Ca₈Sn₂Te₉ (R3̄m, #166)
functional: r2SCANh
calculated E_g: 0.7 eV

Ga₁₀Se₁₃ (R3, #146)
functional: r2SCAN+rVV10
ρ_calc: 4.57 g/cc
energy above the convex hull of competing phases: 20 meV per atom
cohesive energy (E_coh): 3.51 eV atom⁻¹